pyrolusite (MnO2), uniaxial [001] strain of +2%, laterally clamped | MACE-MPA-0 (machine-learned potential) | energy difference ΔE with respect to the unstrained lattice 3.947 meV atom⁻¹ | σ_uniaxial (tensile > 0) 6.308 GPa